DFT results

rev-vdW-DF2 predicts that γ-Ge3N4 [Fd-3m] has a theoretical smallest direct gap of 1.826 eV.
LDA+U gives CuPN2 [I-42d] (-3.6% uniaxial strain along [001]) a mean electronic relative permittivity of 5.962, a long-wavelength refractive index (mean over directions) of 2.442 and a birefringence (extraordinary less ordinary index) of -0.050.
AM05 predicts that MoPt2Zn [P4/mmm] has a formation energy of -0.45 eV per atom.
PET-OMAD-S (machine-learned potential) gives Ti3Pt3Ge2Si [I-4m2, no. 119] (remark: without LO-TO splitting) a highest zone-center phonon frequency of 333 cm⁻¹.